When monoclinic Ti2N2O [#9] is calculated with DFT-PBEsol, the cell volume per atom is 10.3 Å^3/atom.